Simulation summary

RPBE//r2SCAN+rVV10 gives initially bare Au(111), after adsorbing 27.5 O per nm² (0.87 nm² cell) (remark: a rebuilt layer, which a real surface needn't reach; r2SCAN+rVV10 missed its lab check on level shifts) a vacuum level relative to the Fermi level of 6.43 eV and a change in work function from the unmodified surface of 1.43 eV.